Relaxed structures from a DFT study of Mo(NH2)(PF3) adsorbed on Mo/N-terminated β-Mo2N(001)

They can include metastable forms and reference structures, such as a clean host or a free molecule. Learned potentials proposed many of the starting structures, and made any amorphous part.

A slab (F3H2Mo73N37P), relaxed in rev-vdW-DF2 with the first 72 atoms held:
116
Lattice="12.0037 0 0 -3.0009 9.0027 0 0 0 27.5" pbc="T T F"
Mo 1.511 1.5 6
Mo 7.512 1.5 6
Mo -1.49 4.501 6
Mo 4.511 4.501 6
Mo 1.51 7.502 6
Mo 7.512 7.502 6
N 0.01 0 6.094
N 6.012 0 6.094
N 3.011 3.001 6.094
N 9.013 3.001 6.094
N 0.01 6.002 6.094
N 6.012 6.002 6.094
Mo 4.511 1.5 6.189
Mo 10.513 1.5 6.189
Mo 1.511 4.501 6.189
Mo 7.512 4.501 6.189
Mo -1.49 7.502 6.189
Mo 4.511 7.502 6.189
Mo 3.011 0 7.997
Mo 9.013 0 7.997
Mo 0.01 3.001 7.997
Mo 6.012 3.001 7.997
Mo 3.011 6.002 7.997
Mo 9.013 6.002 7.997
N 1.511 1.5 8.091
N 7.512 1.5 8.091
N -1.49 4.501 8.091
N 4.511 4.501 8.091
N 1.51 7.502 8.091
N 7.512 7.502 8.091
Mo 0.01 0 8.185
Mo 6.012 0 8.185
Mo 3.011 3.001 8.185
Mo 9.013 3.001 8.185
Mo 0.01 6.002 8.185
Mo 6.012 6.002 8.185
Mo 4.511 1.5 9.993
Mo 10.513 1.5 9.993
Mo 1.511 4.501 9.993
Mo 7.512 4.501 9.993
Mo -1.49 7.502 9.993
Mo 4.511 7.502 9.993
N 3.011 0 10.088
N 9.013 0 10.088
N 0.01 3.001 10.088
N 6.012 3.001 10.088
N 3.011 6.002 10.088
N 9.013 6.002 10.088
Mo 1.511 1.5 10.182
Mo 7.512 1.5 10.182
Mo -1.49 4.501 10.182
Mo 4.511 4.501 10.182
Mo 1.51 7.502 10.182
Mo 7.512 7.502 10.182
Mo 0.01 0 11.99
Mo 6.012 0 11.99
Mo 3.011 3.001 11.99
Mo 9.013 3.001 11.99
Mo 0.01 6.002 11.99
Mo 6.012 6.002 11.99
N 4.511 1.5 12.084
N 10.513 1.5 12.084
N 1.511 4.501 12.084
N 7.512 4.501 12.084
N -1.49 7.502 12.084
N 4.511 7.502 12.084
Mo 3.011 0 12.178
Mo 9.013 0 12.178
Mo 0.01 3.001 12.178
Mo 6.012 3.001 12.178
Mo 3.011 6.002 12.178
Mo 9.013 6.002 12.178
N 11.996 0 14.049
N 3.022 2.967 14.047
N 0.015 5.986 14.049
N 3.004 8.994 14.049
Mo 1.458 1.525 14.081
N 8.992 3.014 14.055
N 6.005 5.997 14.059
Mo 1.543 7.447 14.069
Mo 7.49 1.506 14.162
Mo 4.582 1.553 14.235
Mo -1.492 4.525 14.162
Mo 1.516 4.479 14.243
Mo 4.525 4.477 14.16
Mo -1.553 7.442 14.223
Mo 7.519 7.514 14.168
Mo 10.514 1.526 14.251
Mo 7.471 4.47 14.263
Mo 4.505 7.495 14.259
Mo 6.058 0.013 16.047
Mo -0.012 3.017 15.978
Mo 3.022 3.034 16.038
Mo 6.018 2.995 15.99
Mo 9.032 2.954 16.043
Mo 3.019 5.972 15.973
Mo 6.007 8.996 15.989
Mo 5.971 6.004 16.051
Mo 9 6.011 16.073
Mo -0.09 6.071 16.107
Mo -2.908 8.927 16.108
Mo 3.063 0.035 16.227
N 1.454 1.588 16.186
N 1.599 7.432 16.17
N 10.491 4.469 16.308
N 7.45 7.52 16.306
N 7.52 1.512 16.354
N 4.539 4.479 16.354
Mo -1.372 7.63 17.767
N 9.174 6.169 18.223
P 3.518 0.484 18.37
H 9.481 5.295 18.663
H 8.31 6.481 18.678
F 4.873 0.141 19.155
F 3.197 1.843 19.157
F -0.421 8.559 19.586
